Computed values

heavily mercury-doped InP (F-43m, 1.2×10²¹ dopant atoms/cm³ on 6.25% of the indium sites), periodic array of neutral dopants, at the undoped r2SCAN+rVV10 lattice, no spin-orbit coupling
functional: LAK on r2SCAN geometries
remark: not checked against measurements
change in energy with doping of the lowest level arising from valence band edge splitting: -0.655 eV
spectral weight carried by the lowest component of the split valence band maximum: 8 %
dopant-induced energy shift of the second-lowest-lying state split from the valence-band edge: 0.202 eV
Bloch spectral weight of the second level of the split VBM in order of increasing energy: 91 %

orthorhombic Pmc2₁ MgZnO2 with Ta at 1.3×10²¹ cm⁻³ on 6.25% of Mg sites, ordered alloy, periodic array of neutral dopants, at the undoped r2SCAN lattice, site symmetry 1, no spin-orbit coupling
functional: LAK on r2SCAN geometries
remark: not checked against measurements; another form is close in energy, and other methods may prefer it
change in energy with doping of the lowest level arising from valence band edge splitting: -0.197 eV
spectral weight carried by the lowest component of the split valence band maximum: 18 %
dopant-induced energy shift of the second-lowest-lying state split from the valence-band edge: 0.022 eV
Bloch spectral weight of the second level of the split VBM in order of increasing energy: 56 %

BN in the cubic F-43m structure with 3.12% of the B atoms replaced by Zn (2.7×10²¹ cm⁻³), periodic array of neutral dopants, at the undoped r2SCAN lattice, no spin-orbit coupling
functional: TASK on r2SCAN geometries
remark: not checked against measurements; its carriers are neither clearly free nor bound; the valence band edge is ill-defined
ΔE on doping, lowest split VBM level (minority spin): -0.621 eV
VBM spectral weight in the lowest of its split levels (minority spin): 38 %
dopant-induced shift ΔE of the second-lowest sublevel of the minority-spin valence-band edge: 0.507 eV
spectral weight of the next-to-lowest minority-spin level formed by the splitting of the top of the valence band: 57 %

As-doped β-Ga2O3 (C2/m, 4.17% of Ga sites substituted, 1.6×10²¹ cm⁻³), periodic array of neutral dopants, site beside 6 O, at the undoped r2SCAN lattice, site symmetry m, no spin-orbit coupling
functional: LAK on r2SCAN geometries
remark: not checked against measurements; another form is close in energy, and other methods may prefer it
change in energy with doping of the lowest level arising from valence band edge splitting: -0.069 eV
spectral weight carried by the lowest component of the split valence band maximum: 16 %
dopant-induced energy shift of the second-lowest-lying state split from the valence-band edge: -0.028 eV
Bloch spectral weight of the second level of the split VBM in order of increasing energy: 77 %